DFT results

When the etch step F(g) → F (on its neighbour Si), with the surface's Si-Si parted (the first reaction of F• near the Si-Si back bond of (*Si)2(*SiF)SiF) on Si(100)-(2×1), with one F on each dimer atom (1.18 nm² cell) is calculated with r2SCAN+rVV10, the ZPE correction to the reaction energy (separated reactants → product) is 0.05 eV.

When the etch step *OH + *OH → *O + H2O(g) (H2O forming from OH and a neighbouring OH; once the site has reacted with 2 HBr) on bare (001) face of tetragonal-phase SrTiO3, terminated by a SrO plane (1.21 nm^2 surface supercell) is calculated with r2SCAN+rVV10 (remark: the initial surface may have a lower form), the ZPVE correction to the reaction energy to the isolated products is -0.09 eV.

We ran r2SCAN+rVV10 on the etch step *Co + *Cl → CoCl(g) (the Co is an adatom, and takes Cl from the terrace) on Co(0001) with 1.2 Cl per nm² on its terrace (0.84 nm² cell) (remark: the open-shell product is less sure) and found that its ZPVE correction to the reaction energy to the isolated products is -0.03 eV.

We ran r2SCAN+rVV10 on the etch step HBr(g) → Br (on 2 Zn) + H (on 1 O) (HBr splitting its H-Br bond, starting over In and O) on amorphous InGaZnO4 with an unpassivated surface (1.16 nm^2 surface supercell) (remark: one patch of a glass that a learned potential made) and found that its ZPE correction to the reaction energy (separated reactants → product) is 0.18 eV.

We ran r2SCAN+rVV10 on the reaction Si-H + H2 → Si-H + H2 of one molecule with one Si-H bond in hydrogenated amorphous silicon carbide (SiC:H) with 42% H (modelled as Si40C44H60) (at one 1.48 Å bond picked as typical, with the attacked Si bonded to H at 1.48, C at 1.85, C at 1.87 and C at 1.89 Å, and the leaving H to 1 Si) (remark: the glass is a bond-switching model; an exchange, so it measures only a rearrangement of the glass) and found that its reaction zero-point correction ΔZPE (vs. free gas and empty glass, by-product outgassed) is 0.00 eV.

When the ligand transfer F* + Si(CH3)4 → CH3* + SiF(CH3)3, which hands CH3 to a top Al atom (originally bonded to 6 F) on six-coordinate site of α-AlF3(01-12) (1.92 nm^2 surface supercell) is calculated with r2SCAN+rVV10 (remark: the product has a lower form), the ΔZPE of reaction (separated reactants → separated products) is 0.02 eV.

We ran r2SCAN+rVV10 on the etch step (*N)2(*NH)SiF + PF5(g) → (*N)2SiF2···*NH(PF4) (PF5 adding across the Si-N back bond (to *NH)) on β-Si3N4(0001) slab capped with 6.0 NH2/nm² and 6.0 NH/nm² (supercell cross-section 1.50 nm²) (remark: other bonds change too) and found that its zero-point energy correction to the reaction energy relative to the separated reactants is 0.00 eV.

We ran r2SCAN+rVV10 on the etch step *AlF3 + *O + HF(g) + H2O(g) → *AlF3-F + *O-H + H2O(g) (HF splitting its H-F bond over AlF3 and O, with H2O as the proton's relay) on fluorinated α-Al2O3(0001), with 15.3 bridging F per nm² (supercell cross-section 1.37 nm²) (remark: a surface atom is also pulled from its site) and found that its ΔZPE of reaction (isolated reactants to isolated products) is 0.12 eV.

We ran r2SCAN+rVV10 on the etch step *ReF5 + *F → ReF6(g) (the Re is an adatom, and takes F from the terrace) on Re(0001) whose terrace holds 8.6 F atoms per nm² (1.05 nm^2 surface supercell) (remark: the open-shell product is less sure) and found that its ZPVE correction to the reaction energy to the isolated products is 0.00 eV.

We ran r2SCAN+rVV10 on the reaction O-H* + In(NMe2)3 → O-In(NMe2)2* + HNMe2 (first ligand exchange) on hydroxylated rutile SnO2(110), with 4.7 terminal OH and 4.7 bridging OH per nm² (1.29 nm² cell) (remark: sensitive to the slab's thickness) and found that its ΔZPE of reaction (separated reactants → separated products) is 0.02 eV.

We ran r2SCAN+rVV10 on the etch step *TaCl4 + *Cl → TaCl5(g) (the Ta is an adatom, and takes Cl from the terrace) on Ta(110) whose terrace holds 3.3 Cl atoms per nm² (1.23 nm^2 surface supercell) and found that its ZPVE correction to the reaction energy to the isolated products is -0.01 eV.

When the ligand transfer F* + HCOOH → HCOO* + HF, which hands HCOO to a top Hf atom (originally bonded to 5 F and 3 O) on fluorinated m-HfO2(-111) with 18.3 F/nm² (1.31 nm^2 surface supercell) is calculated with r2SCAN+rVV10 (remark: the product has a lower form; the starting site has a lower form; the surface is metastable, as it has a lower form), the ΔZPE of reaction (separated reactants → separated products) is -0.05 eV.

When the etch step *ZnF2 + HCl(g) → *ZnF2-Cl + H (on 1 F) (HCl splitting its H-Cl bond) on fluorinated wurtzite ZnO(0001), with 5.6 bridging F per nm² (supercell cross-section 1.08 nm²) is calculated with r2SCAN+rVV10 (remark: other bonds change too; the polar slab has an unscreened field; the product isn't quite the equation's), the zero-point energy correction to the reaction energy relative to the separated reactants is 0.11 eV.

When the reaction Ga(CH3)3(g) → Ga(CH3)2* + CH3* (dissociative adsorption; Ga(CH3)2 goes to the N atom and CH3 to the Ga atom) at two bonded surface atoms (bare Ga and bare N) on unpassivated clean GaN(11-20) surface (periodic surface cell, 1.14 nm²) is calculated with r2SCAN+rVV10, the ZPE correction to the reaction energy, separated reactants → product is 0.06 eV.

We ran r2SCAN+rVV10 on the etch step (*Ge)(*Si)(*SiCl)GeCl + HCl(g) → (*Ge)(*SiCl)GeCl2 + *SiH (HCl breaking the Ge-Si back bond) on Cl/Si0.5Ge0.5(100)-(2×1) at a coverage of one Cl on each dimer atom (at the Ge that starts bonded to Cl at 2.16, Si at 2.41, Si at 2.47 and Ge at 2.44 Å, whose 2.41 Å bond breaks, 1.22 nm² cell) (remark: one random arrangement of the alloy; other bonds change too; the product probably lies well above its usual form) and found that its zero-point energy correction to the reaction energy relative to the separated reactants is 0.07 eV.

When the etch step *Rh + *O → RhO(g) (the Rh is an adatom, and takes O from the terrace) on Rh(111) whose terrace holds 1.0 O atoms per nm² (0.99 nm^2 surface supercell) is calculated with r2SCAN+rVV10 (remark: its electronic state is in doubt; r2SCAN+rVV10's magnetism here may be an artefact; the open-shell product is less sure), the ZPVE correction to the reaction energy to the isolated products is -0.04 eV.

When the reaction Hf-N + NH3 → Hf-NH2 + H-N of one molecule with one Hf-N bond in amorphous-phase Hf2Si2O5N2 (one typical site, bond length 2 Å, attacked Hf bound to 5 O and 1 N, leaving N bound to 2 Si and 1 Hf with angles of 100° and 139° to that bond) is calculated with r2SCAN+rVV10 (remark: a learned potential made the glass; other bonds change too; the attacked bond doesn't fully break), the ZPE correction to ΔE_rxn (relative to the separated gas molecule and glass) is 0.15 eV.

When the reaction N-H* + N-AlCl2* → (N)2AlCl* + HCl (later ligand exchange; following N-H* + AlCl3 → N-AlCl2* + HCl; the grafted Al is bonded to one N and two NH2 of the surface) on AlN(10-10), with one NH2 on each top Al and one H on each top N (0.93 nm² cell) is calculated with r2SCAN+rVV10 (remark: may be largely strain; other bonds change too), the zero-point correction to ΔE_rxn, to the separated products is -0.21 eV.

When the etch step (*NH)(*O)2SiF + HF(g) + NH3(g) → (*NH)(*O)SiF2 + *OH + NH3(g) (HF breaking the Si-O back bond, with NH3 as the proton's relay; NH in place of one of the site's O neighbours) on (101) surface of α-cristobalite SiO2 with a single-silanol density of 4.9 nm⁻² (supercell cross-section 1.63 nm²) is calculated with r2SCAN+rVV10, the ΔZPE of reaction (isolated reactants to isolated products) is 0.11 eV.

When the etch step *WCl5 + *Cl → WCl6(g) (the W is an adatom, and takes Cl from the terrace) on W(110) with 3.5 Cl per nm² on its terrace (1.13 nm² cell) is calculated with r2SCAN+rVV10, the ZPVE correction to the reaction energy to the isolated products is -0.03 eV.

We ran r2SCAN+rVV10 on the reaction Si-OH + H2O → Si-OH + H2O of one molecule with one Si-OH bond in amorphous SiO2 with one OH group per six Si atoms (Si36O75H6 model) (for one reaction site picked to give a low-energy transition state, where O joining 1 H and 1 Si at 120° is displaced from Si bonded to 4 O, breaking a 1.61 Å bond) (remark: the glass is a bond-switching model; an exchange, so it measures only a rearrangement of the glass) and found that its reaction zero-point correction ΔZPE (vs. free gas and empty glass, by-product outgassed) is 0.00 eV.

When the reaction GeH2(g) → GeH2* (addition to dangling bonds; the Ge atom bridges the two sites) at neighbouring atoms of two dimers in one row (bare Ge and bare Ge) on bare Ge(001)-2×1 surface (periodic surface cell, 2.56 nm²) is calculated with r2SCAN+rVV10, the ZPE correction to the reaction energy, separated reactants → product is 0.13 eV.

We ran r2SCAN+rVV10 on the reaction Ga-O + H2O → Ga-OH + H-O of one molecule with one Ga-O bond in amorphous-phase Ga2O3 (one bond chosen for a low-lying TS, d(Ga–O) = 1.93 Å, ∠Ga–O–Ga = 93° and 137° from this bond, 4 O on the attacked Ga, 3 Ga on the leaving O) (remark: a learned potential made the glass; other bonds change too; the molecule falls apart with no barrier) and found that its ZPE correction to ΔE_rxn (relative to the separated gas molecule and glass) is 0.12 eV.

We ran r2SCAN+rVV10 on the reaction H(g) + CH3* → CH4(g) (abstraction by a radical) at a surface Si atom at a step's edge on H-covered 4H-SiC(000-1) with bilayer steps, apart from the reacting sites (with an H-terminated Si neighbour, 2.62 nm² supercell) and found that its ΔZPE of reaction (separated reactants → separated products) is 0.20 eV.